Simulation summary

Pb$_5$S$_2$Se$_2$Te (R-3m, no. 166) was studied in DFT (PBE), where its calculated electronic band gap equals 0.35 eV.